{"formula": "amorphous In-Ga-Zn oxide (In:Ga:Zn = 2:1:3)", "case": "O atom (bonded to 4 In; 3.05 Å from the defect) at interstitial H (charge -1; as H on metal; nearest metals Zn at 1.6 Å, Zn at 1.7 Å, In at 2.9 Å, In at 3.1 Å and Zn at 3.3 Å)", "xc": "LAK on r2SCAN geometries", "remark": "such values missed their lab check; a learned potential made the glass; usually not the lowest form at this charge", "quadrupole coupling C_Q of ¹⁷O [MHz]": -1.18}
{"formula": "bulk ZrF4", "sg": "C2/c", "case": "etch reaction ZrF4(s) + Hdmae(g) → ZrF3(dmae)(g) + HF(g) (dmae = 2-dimethylaminoethoxide)", "xc": "RPBE//r2SCAN+rVV10", "remark": "only r2SCAN+rVV10 has a lab check's verdict", "overall reaction energy per atom removed [eV]": 0.56}